Calculated properties

HfNb3Ru2Zn2 [I4mm] by PET-OMAD-S (machine-learned potential) → V/N 16.0 Å3/atom
ZrS3 [P2_1/m], +0.75% uniaxial strain along [100] by HSE06+D3(BJ) → V/N 19.8 Å3/atom
Y2ZrN2 [R-3m] by optB88-vdW → V/N 16.9 Å3/atom
BaLi3 [Pmmm] by MS-PBEl → V/N 32.2 Å3/atom